{"compound": "NaLi4F5", "space_group": "I4/mmm", "system": "+2.25% [001]/[100] shear strain", "method": "vdW-DF-cx", "remark": "doubtful", "hole effective mass m_h* harmonically averaged over directions [m_e]": 2.381}
{"compound": "Ga8Se7S", "space_group": "P3m1", "method": "LDA", "hole effective mass m_h* harmonically averaged over directions [m_e]": 0.206}
{"compound": "Zn3CdMg2Se6", "space_group": "P3m1", "system": "(11-20) biaxial strain, ε = -1%", "method": "PBEsol", "hole effective mass m_h* harmonically averaged over directions [m_e]": 0.387, "strain energy [meV/atom]": 1.463, "mean in-plane stress σ_∥ (positive = tensile) [GPa]": -0.874}
{"compound": "Ti3GeO8", "space_group": "P2", "method": "PBEsol", "hole effective mass m_h* harmonically averaged over directions [m_e]": 1.728}
{"compound": "Pb2ZrHfO6", "space_group": "Amm2", "method": "PBE", "hole effective mass m_h* harmonically averaged over directions [m_e]": 0.613}
{"compound": "LiCaP", "space_group": "P-62m", "system": "+2% biaxial strain in the (0001) plane", "method": "rSCAN", "hole effective mass m_h* harmonically averaged over directions [m_e]": 0.352}
{"compound": "K2S2O4ClF", "space_group": "Pm", "system": "-1% strain applied along the [100] axis", "method": "PBEsol", "remark": "doubtful", "hole effective mass m_h* harmonically averaged over directions [m_e]": 0.623}
{"compound": "tantalum pentoxide", "space_group": "Pmm2", "method": "PW91", "hole effective mass m_h* harmonically averaged over directions [m_e]": 1.871}
{"compound": "InAl2SbAs2", "space_group": "Imm2", "method": "PBE", "hole effective mass m_h* harmonically averaged over directions [m_e]": 0.087}
{"compound": "AgCuCs6O2", "space_group": "P-6m2", "system": "biaxially strained by -1.5% in the (0001) plane, cell otherwise fixed", "method": "PBEsol", "remark": "doubtful", "hole effective mass m_h* harmonically averaged over directions [m_e]": 1.089}
{"compound": "Al4NPAs2", "space_group": "I-4", "method": "PBE", "remark": "doubtful", "hole effective mass m_h* harmonically averaged over directions [m_e]": 1.086}
{"compound": "PbMg4SiO8", "space_group": "F-43m", "method": "optB88-vdW", "remark": "doubtful", "hole effective mass m_h* harmonically averaged over directions [m_e]": 3.760}
{"compound": "Sn2PbBaO6", "space_group": "P4/mmm", "method": "PBE", "remark": "doubtful", "hole effective mass m_h* harmonically averaged over directions [m_e]": 1.494}
{"compound": "AlIn4P5", "space_group": "Imm2", "system": "(100) biaxial strain, ε = -1.6%", "method": "rVV10", "hole effective mass m_h* harmonically averaged over directions [m_e]": 0.165}
{"compound": "Cd2Zn2S3Se", "space_group": "P3m1", "system": "+3.6% uniaxial strain along [1-100], other dimensions held", "method": "PBE+D3", "hole effective mass m_h* harmonically averaged over directions [m_e]": 0.366}
{"compound": "Ca3Ti2SnO9", "space_group": "P4/mmm", "method": "PBEsol", "hole effective mass m_h* harmonically averaged over directions [m_e]": 1.473}
{"compound": "high quartz (silica)", "system": "biaxially strained by +2.4% in the (10-10) plane, cell otherwise fixed", "method": "PBEsol", "remark": "doubtful", "hole effective mass m_h* harmonically averaged over directions [m_e]": 2.745}
{"compound": "AlGaZnO4", "space_group": "Imma", "system": "(001) biaxial strain, ε = +2.4%", "method": "PBE+D3(BJ)", "remark": "doubtful", "hole effective mass m_h* harmonically averaged over directions [m_e]": 1.707}
{"compound": "AlIn2ScO6", "space_group": "Cm", "system": "(010) biaxial strain, ε = -1%", "method": "LDA", "remark": "doubtful", "hole effective mass m_h* harmonically averaged over directions [m_e]": 1.116}
{"compound": "AlYN2", "space_group": "P3m1", "method": "r2SCAN", "hole effective mass m_h* harmonically averaged over directions [m_e]": 1.808}
{"compound": "Cu3ScSe3", "space_group": "R-3", "system": "(0001) biaxial strain, ε = +3%", "method": "r2SCAN", "remark": "doubtful: the result may have an error that comes from the set-up or the analysis", "hole effective mass m_h* harmonically averaged over directions [m_e]": 0.601}
{"compound": "InGa2AlO6", "space_group": "R3", "system": "+1.5% uniaxial strain along [1-100]", "method": "PBEsol", "remark": "doubtful", "hole effective mass m_h* harmonically averaged over directions [m_e]": 2.078}
{"compound": "SnSSe", "space_group": "Cc", "system": "+0.8% strain applied along the [010] axis", "method": "PBE", "hole effective mass m_h* harmonically averaged over directions [m_e]": 0.958}
{"compound": "AlScYLaO6", "space_group": "I-4", "method": "PBE", "hole effective mass m_h* harmonically averaged over directions [m_e]": 1.115}
{"compound": "Sb2STe2", "system": "2D form, both in-plane lattice constants changed by +2.4%", "method": "PBE", "remark": "doubtful", "hole effective mass m_h* harmonically averaged over directions [m_e]": 0.940}
{"compound": "CuAgBr2", "space_group": "R3m", "system": "+2.25% strain applied along the [0001] axis", "method": "revPBE", "hole effective mass m_h* harmonically averaged over directions [m_e]": 0.941, "strain energy [meV/atom]": 1.210, "σ (uniaxial, tension positive) [GPa]": 0.696}
{"compound": "Al2GaScN4", "space_group": "P-42m", "system": "+0.75% [001]/[100] shear strain", "method": "PBE", "remark": "doubtful", "hole effective mass m_h* harmonically averaged over directions [m_e]": 2.485}
{"compound": "lithium orthoniobate", "space_group": "Pnma", "system": "in the unit cell of Li3VO4", "method": "LDA", "remark": "doubtful", "hole effective mass m_h* harmonically averaged over directions [m_e]": 4.436}
{"compound": "Cd4TeS3", "space_group": "P-43m", "system": "+2.4% uniaxial strain along [111]", "method": "PBEsol", "hole effective mass m_h* harmonically averaged over directions [m_e]": 0.201, "strain energy [meV/atom]": 2.812, "σ (uniaxial, tension positive) [GPa]": 1.514}
{"compound": "ScGe2SbTe5", "space_group": "P3m1", "method": "rVV10", "hole effective mass m_h* harmonically averaged over directions [m_e]": 0.157, "arithmetic mean of the Voigt and Reuss shear moduli [GPa]": 21.66, "Hill Young's modulus E_H [GPa]": 55.36, "stiffness matrix element C11 [GPa]": 77.29, "stiffness matrix element C12 [GPa]": 22.45}
{"compound": "Zn4SSe2Te", "space_group": "P3m1", "method": "PBEsol", "hole effective mass m_h* harmonically averaged over directions [m_e]": 0.254, "arithmetic mean of the Voigt and Reuss shear moduli [GPa]": 27.59, "Hill Young's modulus E_H [GPa]": 72.10, "stiffness matrix element C11 [GPa]": 101.0, "stiffness matrix element C12 [GPa]": 45.91}
{"compound": "SnSi5Ge6", "space_group": "Cm", "method": "GFN1-xTB (tight binding)", "hole effective mass m_h* harmonically averaged over directions [m_e]": 0.163}